Calculated properties

crystal & system & functional & remark & vibrational frequency of F in the fixed host (lowest of three modes) [cm⁻¹] & vibrational frequency of F in the fixed host (middle of three modes) [cm⁻¹] & vibrational frequency of F in the fixed host (highest of three modes) [cm⁻¹] \\
\hline
Ni-terminated δ-Ni2Si(100) slab with F in a subsurface interstitial position & axes b < a < c, weakest-bound F of an adlayer of 5.7 atoms/nm² (3 per cell) moved below the surface to its most stable site 2.15 to 4.3 Å deep, other F atoms left on the surface & rev-vdW-DF2 & metastable, as a structure with a displaced host atom lies over 1 eV lower & 250 & 317 & 387 \\